DFT results

According to WC, substitutional Cu on the Zn site (site 1 of 2) in Hg1 S3 Zn2 (space group R3m, No. 160) (1-in-8 replacement) (remark: doubtful: it includes the strain energy of another functional's geometry) has a substitution energy of 1.47 eV.
According to r²SCAN+D3(BJ), C substituting for N (site 4 of 4) in ZrTi2N3 (space group P-3m1) (1 in 24) (remark: doubtful: it includes the strain energy of another functional's geometry) has a substitution energy of 1.86 eV.
According to PET-OMAD-S (machine-learned potential), Cl substituting for Se (site 2 of 3) in Pd3NiSe8 (space group C2/m) (1 in 24) (remark: doubtful: it includes the strain energy of another functional's geometry) has a substitution energy of -0.08 eV.
According to PBEsol, substitutional Ge on the Sn site in Pt1 Ru1 Sc1 Sn1 (space group I4̄m2, No. 119) (1-in-8 replacement) has a substitution energy of 0.18 eV.
At the HSE06 level, O substituting for N (next to 1 Hf and 5 Ti) in HfZr2Ti5N4 (space group Pmm2) (1 in 12) shows a substitution energy of -1.40 eV.
According to optPBE-vdW, substitutional Ti on the Hg site in beta-HgS (space group F4̄3m, No. 216) (1-in-27 replacement) (remark: doubtful: it includes the strain energy of another functional's geometry) has a substitution energy of -2.47 eV.
At the r2SCAN level, substitutional Co on the Cu site in Cu2 Ir1 (space group P3̄m1, No. 164) (1-in-18 replacement) shows a substitution energy of 0.35 eV.
At the r2SCAN level, substitutional Ge on the As site in As1 Au1 Sr1 (space group P6₃/mmc, No. 194) (1-in-8 replacement) (remark: doubtful) shows a substitution energy of 0.91 eV.
At the BLYP level, substitutional Zn on the Mo site (site 2 of 2) in beta-MgMoO₄ (1-in-4 replacement) (remark: doubtful: it includes the strain energy of another functional's geometry) shows a substitution energy of 10.37 eV.
According to PET-OMat-S (machine-learned potential), substitutional Mn on the Ni site in Ge3 Ni2 Zr2 (space group P2₁/m, No. 11) (1-in-8 replacement) has a substitution energy of 0.74 eV.
According to HSE06, Mo substituting for Ir in NbIr (space group P4/mmm) (1 in 16) (remark: doubtful: it includes the strain energy of another functional's geometry) has a substitution energy of 1.91 eV.
According to r²SCAN+D3(BJ), Ir substituting for Mg in MgCu2SiS4 (space group Pmn21) (1 in 4) has a substitution energy of 4.75 eV.
At the PET-OMAD-S (machine-learned potential) level, substitutional W on the vanadium site in Ir3 V1 Y2 (space group R3̄m, No. 166) (1-in-4 replacement) shows a substitution energy of 0.50 eV.
According to GAM, substitutional Ta on the Ca site in B1 Ca1 Ir1 (space group C2/m, No. 12) (1-in-12 replacement) (remark: doubtful: it includes the strain energy of another functional's geometry) has a substitution energy of 2.36 eV.
According to LDA, substitutional Ge on the C site (site 3 of 3) in C5 Y4 (space group Pbam, No. 55) (1-in-20 replacement) (remark: doubtful: it includes the strain energy of another functional's geometry) has a substitution energy of 1.85 eV.
According to PBEsol, Ga substituting for Pt in Sr2TiPtO6 (space group I4/m) (1 in 4) has a substitution energy of -3.09 eV.